Simulation summary

* sinoite (disilicon dinitride oxide), interstitial vanadium, in the energetically most favorable arrangement on its migration route: HSE06 (remark: a rival form or path lies close; not checked against measurements) relaxation volume in charge state +2 with the Fermi level at the valence band maximum -7.9 Å^3, relaxation volume (charge state +2, electron reservoir at the CBM) 10.7 Å^3
* the reaction NiCp(NO)* → Ni(cyclo[CCHCHCHCH])(NO)* + H* on Si-terminated NiSi2(111) precovered with 2.6 N(CH3)2 per nm², 1.15 nm² cell: harmonic transition-state theory on r²SCAN+rVV10//rev-vdW-DF2 (remark: the same calculation in rev-vdW-DF2 missed its lab check on clean surfaces' barriers; the barrier may be too low, as DFT didn't follow the whole path; may be too fast, as any rise to the separated fragments isn't counted) lg(k_fwd/s⁻¹) at 200 °C -1.3, lg(k_fwd/s⁻¹) at 300 °C 1.1, lg(k_fwd/s⁻¹) at 400 °C 2.8, log10(s_r) at 300 °C, with s_r the reactive sticking coefficient without blocking by the layer -3.5
* Hf(N(CH3)2)4 adsorbed on Si-terminated HfSi(210) (axes b < c < a): detailed balance with unit sticking on optB88-vdW//rev-vdW-DF2 (remark: the same calculation in rev-vdW-DF2 missed its lab check on binding energies) common logarithm of the desorption rate coefficient k_des in s⁻¹ at 200 °C -6.0, common logarithm of the desorption rate coefficient k_des in s⁻¹ at 300 °C -0.8, common logarithm of the desorption rate coefficient k_des in s⁻¹ at 400 °C 2.8
* H2O* dissociation into OH* + H* on the Rh(211) surface at an acac coverage of 1.7 nm⁻², 1.78 nm² cell, acac: acetylacetonate: harmonic transition-state theory on rev-vdW-DF2 (remark: this method missed its lab check on clean surfaces' barriers; any barrier to entering the layer is left out) log10(s_r) at 300 °C, with s_r the reactive sticking coefficient without blocking by the layer -2.4
* initially clean bixbyite Y2O3(111) with 4.6 O atoms per nm² each replaced by 2 Br, removal of one surface atom as YBr3(g), surface unit cell of 1.94 nm²: r²SCAN+rVV10 (remark: not checked against measurements; a rebuilt layer, which a real surface needn't reach; an upper bound) minimum removal energy over the sites sampled, any ligands coming from the surface 2.70 eV
* amorphous GaZnO_x (Ga/Zn = 1/1), O atom (bonded to 1 Ga and 2 Zn; 3.13 Å from the defect) at an O vacancy (charge 0; the missing O was bonded to 2 Ga and 1 Zn; nearest metals Ga at 1.6 Å, Zn at 1.7 Å, Ga at 2.8 Å, Zn at 3.0 Å and Ga at 3.2 Å): LAK on r²SCAN geometries (remark: such values missed their lab check; a learned potential made the glass) NQCC C_Q for ¹⁷O 5.39 MHz
* N on O's site near the interface of amorphous HfO2 on amorphous InGa3Zn2O8, 0.6 Å into the amorphous InGa3Zn2O8 from interface 1, at a site bonded to 1 Ga + 1 Hf + 1 Zn: r2SCAN (remark: one site in one model; a metastable level in HSE06; the glass itself may hold the carrier; includes a wider rearrangement of the stack; not converged with the cell's size; an unsure charge correction; the same calculation in HSE06 missed its lab check) ε(+5/+4) − E_VBM, a-InGa3Zn2O8 0.88 eV
* gaseous i-C3F7, name: heptafluoroisopropyl radical: binary-encounter-Bethe (BEB) theory on G0W0 levels//ωB97X-D3(BJ) (remark: not checked against measurements) electron ionization (EI) cross-section peak energy 118 eV